hexagonal MoTe$_2$ (0001) covered by orthorhombic Cu$_2$ZnSiS$_4$ (010) was studied in r2SCAN+rVV10, where its work of separation equals 0.35 J/m², its shortest distance across equals 2.83 Å and its interface dipole equals 0.52 eV.
cubic BaTe (100) covered by D019 Ti$_3$Al (0001) was studied in r2SCAN+rVV10 (remark: this method failed a lab check: work of separation), where its work of separation equals 1.21 J/m².
Within r2SCAN+rVV10, half-Heusler ThNiSn (100) covered by tetragonal BaHfN$_2$ (001) is found to have a work of separation of 1.10 J/m², a shortest distance across of 1.80 Å and an interface dipole of -2.42 eV.
Ho on GaAs(001) was studied in r2SCAN, where its interface energy equals -3.41 J/m².
I4/mmm Ba2ZrS4(001) on P63mc CdS(11-20) was studied in r2SCAN+rVV10, where its work of separation equals 0.89 J/m², its shortest distance across equals 2.63 Å and its interface dipole equals -2.09 eV.
a film of orthorhombic WTe$_2$ (001) on triclinic HfZrO$_4$ (110) [baddeleyite (110)] was studied in r2SCAN+rVV10 with HSE06 band edges (remark: this method failed a lab check: a barrier's change between two metals on one substrate), where its electron barrier equals 3.27 eV and its hole barrier equals 2.09 eV.
the interface between Al$_3$Sc (111) and LaAlO$_3$ (10$\bar{1}$0) was studied in r2SCAN+rVV10, where its spacing equals 1.54 Å.
orthorhombic GdScO$_3$ (100) grown on orthorhombic perovskite NaMgF$_3$ (001) was studied in r2SCAN+rVV10 with HSE06 band edges (remark: 4f levels left out), where its valence offset (film less substrate) equals 3.62 eV and its conduction offset (film less substrate) equals 0.29 eV.